Computed values

At the HSE06-D3(BJ)//r2SCAN+rVV10 level, the etch step Cl2(g) → Cl (on the site's neighbour Si) + Cl (on the site's own Si), with the surface's Si-Si parted (the first reaction of Cl2 near the Si-Si back bond of (*Si)(*SiH)2SiH) on Si(110), with one H on each top Si atom (1.25 nm² cell) (remark: not checked against measurements) shows an adsorption energy before reaction (negative if bound) of -0.22 eV and a reaction energy (from the separated reactants to the product) of -2.62 eV.
According to HSE06-D3(BJ)//r2SCAN+rVV10, the reaction O-ZrCl(OH)2* + H2O → O-Zr(OH)3* + HCl (co-reactant's ligand exchange; following O-H* + ZrCl4 → O-ZrCl3* + HCl and then O-ZrCl3* + H2O → O-ZrCl2(OH)* + HCl and then O-ZrCl2(OH)* + H2O → O-ZrCl(OH)2* + HCl; the grafted Zr is bonded to one O and one OH of the surface) on α-cristobalite SiO2(101) with 4.9 single silanols per nm² (1.63 nm² cell) (remark: not checked against measurements) has an adsorption energy before reaction (negative if bound) of -0.68 eV, a reaction energy (from the separated reactants to the separated products) of 0.43 eV, a reaction energy (from the separated reactants to the adsorbed products, before desorption) of 0.05 eV and a desorption energy of the gaseous product of 0.38 eV.
According to r2SCAN+rVV10, the ligand transfer F* + Hacac → acac* + HF, which hands acac to a top Si atom (originally bonded to 3 N and 1 F) on β-Si$_{3}$N$_{4}$(0001) (θ_F = 6.0 nm⁻², θ_NH = 6.0 nm⁻²) (1.50 nm^2 surface supercell) (remark: not checked against measurements) has an adsorption energy before reaction (negative if bound) of -0.56 eV, a reaction energy (from the separated reactants to the separated products) of 0.61 eV, a reaction energy (from the separated reactants to the adsorbed products, before desorption) of 0.30 eV and a desorption energy of the gaseous product of 0.31 eV.
At the HSE06-D3(BJ)//r2SCAN+rVV10 level, the reaction PCl3(g) → PCl2* + Cl* (dissociative adsorption; PCl2 goes to the Ge adatom and Cl to the Ge rest atom) at an adatom and the nearest rest atom (bare Ge and bare Ge) on clean Ge(111)-(2×2) adatom reconstruction (periodic surface cell, 1.66 nm²) (remark: not checked against measurements) shows an adsorption energy before reaction (negative if bound) of -0.79 eV and a reaction energy (from the separated reactants to the product) of -1.86 eV.